According to r2SCAN, TaNb₂Ni₂Al₇ (Cm) (uniaxial strain ε = -3% along [010]) has a longest center-to-vertex distance in the Al coordination polyhedron of 3.024 Å and a mean strain normal to the load axis of 0.655 %.
According to r2SCAN, ordered Hf₀.₅Ti₀.₅PdNiAl (Pmn2₁) ((001) plane strained biaxially by -2%) has a longest center-to-vertex distance in the Al coordination polyhedron of 3.184 Å and an out-of-plane strain normal to (001) of 3.429 %.